formula, symmetry, system, functional, result, measured
germanium(IV) nitride (Ge₃N₄), I-43d, -, PBE, energy difference ΔE with respect to the P63/m phase 61.68 meV atom⁻¹, -
AlSb, F-43m, -0.8% uniaxial strain along [110], GW (G₀W₀@PBE), theoretical lowest direct band-gap energy E_dir 2.312 eV, "unstrained AlSb (zincblende, F-43m): smallest direct gap = 2.39 eV (at zone centre, extrapolated to 0 K)"
TiNbAlC, P6₃mc, -, PBEsol, mean density of states in a window of roughly ±0.2 eV centred on E_F 0.346 states/eV per atom, -
GeSi7, P-4m2, -3% biaxial strain in the (001) plane, PBE, "strain energy 20.19 meV atom⁻¹; average in-plane normal stress (+ tensile, − compressive) -5.342 GPa", -